Within HSE06 hybrid DFT, an O vacancy near the interface of amorphous SiO2 on amorphous InGaZnO4 (0.8 Å into the amorphous InGaZnO4 from interface 1, at a site bonded to 1 Ga + 1 In + 1 Si) (remark: one site in one model; one charge is only metastable; a lower structure may be missing; this method missed its lab check) is found to have an ε(+2/+1) − E_VBM, a-InGaZnO4 of 3.78 eV, an energy from the +2/+1 transition level up to the amorphous InGaZnO4 CBM of -1.15 eV, an ε(+2/+1) − E_VBM, a-SiO2 of 4.15 eV and an energy from the +2/+1 transition level up to the amorphous SiO2 CBM of 3.32 eV. an O vacancy with added N near the interface of amorphous Al2O3 on amorphous InGaZnO4 (0.4 Å into the amorphous Al2O3 from interface 2) was studied in HISS (remark: one site in one model; includes a wider rearrangement of the stack; an unsure charge correction; the same calculation in HSE06 missed its lab check), where its ε(+4/+2) − E_VBM, a-InGaZnO4 equals 2.36 eV.